Calculated properties

Crystal & Symmetry & Case & Functional & Electron work function [eV] \\
\hline
hexagonal LiSmGe & #189 & (11-21) facet, a half-occupied layer of Li termination above Ge & r2SCAN & 3.14 \\
tetragonal Ag$_{6}$GeO$_{4}$(SO$_{4}$) & #141 & (101) facet, O termination above Ag & r2SCAN & 6.22 \\
cubic Nb$_{6}$RuPd & #200 & (100) facet, a half-occupied layer of Nb termination above Nb$_{2}$Pd & r2SCAN & 4.06 \\
cubic Ag$_{3}$Sn$_{2}$Ge$_{3}$P$_{6}$ & #217 & (211) facet, Ge$_{2}$P$_{2}$ termination above 2 Ag & r2SCAN & 4.98 \\